Simulation summary

Within r²SCAN, Gd on Si's site in 4H-SiC (space group P63mc) (on the 2a site with 4 C neighbours at a mean 1.88 Å) is found to have a nearest-neighbour distance dNN of Gd (neighbour: C), charge +1 of 2.23 Å, an off-centre displacement of the Gd atom at charge +1 of 0.20 Å, a nearest-neighbour distance dNN of Gd (neighbour: C), charge -1 of 2.23 Å and an off-centre displacement of the Gd atom at charge -1 of 0.05 Å.